Computed values

LDA predicts that a neutral O interstitial in Ti2C (Fd-3m) (24-atom cell, C-rich) (remark: doubtful: it includes the strain energy of another functional's geometry) has a formation energy E_f of -6.7 eV.
revPBE+D3(BJ) gives a neutral As vacancy (site 5 of 6) in InGa2Al3As6 (Pm) (24-atom cell, from the pure elements) (remark: doubtful: it includes the strain energy of another functional's geometry) a formation energy E_f of 2.5 eV.
PBE+D3 gives a neutral oxygen vacancy (site 1 of 4) in GeSi₃O₈ (C2) (relative to the pure elements, supercell of 24 atoms) (remark: doubtful: it includes the strain energy of another functional's geometry) a formation energy E_f of 4.9 eV.
PBEsol gives a neutral interstitial lithium atom in 1T-TiSe₂ (-3.6% biaxial (0001) strain, 27-atom supercell, Ti-rich conditions) (remark: doubtful: it includes the strain energy of another functional's geometry) a formation energy E_f of -1.5 eV.
MACE-MPA-0 (machine-learned potential) predicts that a neutral sulfur vacancy (next to 3 Mo) in MoVS₄ (P-6m2) (relative to the pure elements, supercell of 24 atoms) (remark: doubtful: it includes the strain energy of another functional's geometry) has a formation energy E_f of 2.1 eV.
PBEsol gives a neutral oxygen vacancy (next to 2 Ge and 1 Sn) in SnGe₂SiO₈ (P2) (relative to the pure elements, supercell of 24 atoms) a formation energy E_f of 4.4 eV.
PBEsol predicts that a neutral oxygen vacancy in cuprite Cu₂O (O-rich limit, 24-atom supercell) (remark: doubtful) has a formation energy E_f of 2.3 eV.
r²SCAN predicts that a neutral nickel vacancy (site 2 of 2) in CoNi₃Si₈ (Cmmm) (relative to the pure elements, supercell of 24 atoms) has a formation energy E_f of 2.9 eV.